First-principles data

At the DFT (r2SCAN) level, Zn5CuY (space group P4/mmm, #123) shows a volume of 17.2 Å³/atom.
At the hybrid DFT (HSE06) level, ZrNbTi2N4 (space group Pmm2) (on the lattice of ZrNbW2N4) shows a density of states N(E) averaged over approximately E_F ± 0.2 eV of 0.386 states/eV per atom.
At the DFT (r2SCAN) level, Zn2Sc (space group Imma, #74) (on the lattice of TmZn2) shows a density of states N(E) averaged over approximately E_F ± 0.4 eV of 0.659 states/eV per atom and a highest Γ-point phonon frequency of the simulation cell of 192.4 cm⁻¹.
At the DFT (LDA) level, MgBa2 (space group I4/mmm, #139) (remark: doubtful: it relaxed to a cell whose proportions differ from the given one's by over 8%; without LO-TO splitting) shows a top zone-centre optical mode of 175 cm⁻¹.